Formula	Symmetry	Case	Theory	Formation energy of interstitial H⁺ at the valence-band top [eV]	Defect's formation energy in mid-gap, under the growth that favours it [eV]
AgMg$_2$InTe$_4$	Pmn2$_1$	$\mathrm{H_{i}}$ defect	the study of a defect (r2SCAN, against HSE06's band edges)	0.70	1.71